Simulation summary

Compound; Space group; Functional; Result
HfZrCoRh; F-43m; r2SCAN; "permittivity at 633 nm (ε1) 2.4; permittivity at 633 nm (ε2) 19"
Mg4Ag3Sn; R-3m; r2SCAN; "plasma frequency 6.59 eV; rms Fermi velocity 10.8 ×10⁵ m/s; resistivity times mean free path 12.7 ×10⁻¹⁶ Ω m²; lowest plasma frequency 6.58 eV; highest plasma frequency 6.62 eV; resistivity times mean free path along best axis 12.6 ×10⁻¹⁶ Ω m²"
Sc4CCl6; Pbam; r2SCAN; "reflectance (450 nm) 14 %; reflectance (550 nm) 27 %; reflectance (633 nm) 25 %; reflectance (650 nm) 23 %"
RbTl2Al3F12; R-3m; r2SCAN; distance to the next valence band 0.00 eV
Zr2TiNi2Pd2As4; Pm; r2SCAN; "elastic constant (C11) 204 GPa; elastic constant (C12) 102 GPa; elastic constant (C13) 90.7 GPa; elastic constant (C22) 217 GPa; elastic constant (C23) 107 GPa; elastic constant (C33) 249 GPa"
C6H14ClNO3Zn; P-1; r²SCAN+rVV10; "electrons per atom (filled shells, N 2p) 3.5; band centre from the valence band top (filled shells, N 2p) -4.42 eV; electrons per atom (filled shells, H 1s) 0.7; band centre from the valence band top (filled shells, H 1s) -5.22 eV; electrons per atom (filled shells, Zn 3d) 10; band centre from the valence band top (filled shells, Zn 3d) -4.54 eV"
FePt2; Immm; r2SCAN; "mean Bader charge (Fe) 0.90 e; mean Bader charge (Pt) -0.45 e"
RbCmW2O8; C2/c; r2SCAN; "electrons per atom (filled shells, W 5d) 3.1; band centre from the valence band top (filled shells, W 5d) -4.36 eV; electrons per atom (filled shells, O 2p) 4.8; band centre from the valence band top (filled shells, O 2p) -2.66 eV"
Cs2KWF6; R-3m; r²SCAN+U; "electron density of states mass 0.31 m_e; effective density of conduction states at 300 K 4.2e+18 per cm³; distance to the next conduction band of its spin 1.27 eV; distance to the conduction bottom of the other spin 0.26 eV; hole density of states mass 18 m_e; effective density of valence states at 300 K 1.8e+21 per cm³"
ZrBi2; Pnnm; r²SCAN+rVV10; formation energy -0.39 eV per atom
dibarium ferrite; P4/mmm; r²SCAN+U; "field gradient Vzz (Fe) 5.78 ×10²¹ V/m²; field gradient's asymmetry (Fe) 0.00"
BaPt4B4; I4/m; r2SCAN; "reflectance (450 nm) 49 %; reflectance (550 nm) 51 %; reflectance (633 nm) 52 %; reflectance (650 nm) 54 %"